{"compound": "Nb2ZrZnO8", "space_group": "P2, no. 3", "system": "oxygen vacancy (V_O), site 2e at 0.28 0.8 0.81", "method": "r²SCAN with HSE06 band edges", "remark": "further charges may be stable", "double donor level (+2/+1) above Ev [eV]": 3.59, "double donor level (+2/+1) below Ec [eV]": 1.26, "donor level (+1/0) above Ev [eV]": 3.72, "donor level (+1/0) below Ec [eV]": 1.14}